First-principles data

crystal & space group & case & theory & remark & result \\
\hline
Mn$_{2}$GeTe$_{2}$F$_{2}$ & P-4m2 & - & r2SCAN meta-GGA & has imaginary modes; without LO-TO splitting & ω$_{max}$(Γ) 290 cm-1 \\
kyanite (Al$_{2}$SiO$_{5}$) & - & at T = 600 K & r2SCAN meta-GGA & - & κ$_{L}$ ∥ a (within one 100 nm grain) 8.2 W/m·K; lattice thermal conductivity κ$_{L}$ of an individual 100 nm crystallite along the b axis 7.0 W/m·K; lattice thermal conductivity along the c axis within a single 100 nm grain 8.3 W/m·K \\
SrP$_{3}$ & C2/m & - & r²SCAN + SOC & The undoped crystal's own electrons and holes change the coefficient by 10 μV/K or more up to 10¹⁹ per cm³ at 300 K, up to 10²⁰ at 600 K and up to 10²⁰ at 900 K, and the second set's often at heavier doping and lower temperature too. Those values hang on the gap, and on giving electrons and holes the same relaxation time. r2SCAN can close a real gap. HSE06 gives these bands a gap of 0.31 eV & thermopower S (undoped, best-conducting direction, 300 K) 84 μV/K; thermopower S (undoped, best-conducting direction, 600 K) 115 μV/K; thermopower S (undoped, best-conducting direction, 900 K) 95 μV/K; intrinsic Seebeck coefficient along the second most conductive axis at 300 K -56 μV/K; intrinsic Seebeck coefficient along the second most conductive axis at 600 K -60 μV/K; intrinsic Seebeck coefficient along the second most conductive axis at 900 K -44 μV/K \\
CaMgTe$_{2}$ & R-3m & electrons in the conduction band & r²SCAN + SOC & - & maximum PF/τ at 300 K with a Seebeck coefficient of at least 100 μV/K in magnitude 14 ×10¹⁰ W/(m K² s) \\
YRh3C & Pm-3m & C 1s core level, reference: graphite, in space group 194 & r2SCAN meta-GGA & - & BE relative to E$_{F}$ 284.60 eV; shift in binding energy 0.20 eV; core-level binding energy shift due to initial-state effects 1.61 eV; core-level shift due to final-state effects -1.41 eV \\
Sr$_{3}$SnSe$_{4}$ & Pmm2 & - & r²SCAN+rVV10 and r²SCAN & - & maximum thickness-shear electromechanical coupling coefficient k² 6.3 %; maximum e$_{31}$,f 0.61 C/m²; maximum piezoelectric energy-harvesting figure of merit (FOM) 1.5 GPa \\
K$_{2}$ThTeO$_{6}$ & Fm-3m & - & r2SCAN meta-GGA & - & Te–O nearest-neighbor distance 1.93 Å; Th–O nearest-neighbor distance 2.29 Å; K–O nearest-neighbor distance 2.99 Å \\
distorted infinite-layer CaFeO$_{2}$ & - & - & r²SCAN+U and HSE06 & - & largest longitudinal piezoelectric stress constant 0.61 C/m²; max. longitudinal piezo coefficient d 9.2 pC/N; maximum shear piezoelectric coefficient d 20.3 pC/N; magnitude of the hydrostatic piezoelectric coefficient d$_{h}$ 0.0 pC/N; longitudinal g$_{max}$ 77.1 mV m/N; maximum piezoelectric coupling k² for the thickness mode 1.8 % \\